polar o-phase (Pca21) ZrO2 containing uncompensated O vacancies at a site concentration of 3.12%, pseudomorphic to the polar phase's (001) plane biaxially strained by +2%, adopting its own minimum-energy orientation, Zr32O62 cell by r2SCAN+rVV10 (remark: not checked against measurements) => energy relative to the polar orthorhombic Pca2_1 film -5.9 meV per formula unit
barium-doped Hf0.5Zr0.5O2 in the polar Pca2_1 phase, Ba on 3.12% of cation sites with compensating V_O on 1.56% of O sites, in-plane cell vectors of the polar phase's (001) plane scaled by -2% biaxial strain, own orientation of lowest energy, one special quasi-random Zr16Hf15BaO63 cell by PBEsol (remark: not checked against measurements) => energy relative to the polar orthorhombic Pca2_1 film -22.2 meV per formula unit
neodymium-doped tetragonal ZrO2 (space group P42/nmc) with Nd on 6.25% of its cation sites and compensating vacancies on 1.56% of its O sites, in-plane cell vectors of the polar phase's (001) plane scaled by +2% biaxial strain, own orientation of lowest energy, one special quasi-random Zr30Nd2O63 cell by r2SCAN (remark: the same calculation in r2SCAN+rVV10 missed its lab check; the tetragonal cell is distorted, and is tetragonal only on average) => energy relative to the polar orthorhombic Pca2_1 film -2.4 meV per formula unit
polar Pca2₁ Hf0.5Zr0.5O2 with cation-site fractions of 6.25% La and 6.25% Ta, in-plane cell vectors of the polar phase's (001) plane scaled by 0% biaxial strain, own orientation of lowest energy, one special quasi-random Hf14Zr14La2Ta2O64 cell by r2SCAN+rVV10 (remark: not checked against measurements) => energy relative to the polar orthorhombic Pca2_1 film 0.0 meV per formula unit